First-principles data

With LDA, we obtain for a neutral As monovacancy (V_As) in cubic Ba₂As (Fm-3m) (24-atom supercell) a density of states within about 0.4 eV of the Fermi level of 0.944 states/eV per atom.
Calculations on orthorhombic YScPd₄Cu₂ (Cmmm) with BEEF-vdW yield a density of states within about 0.4 eV of the Fermi level of 0.329 states/eV per atom.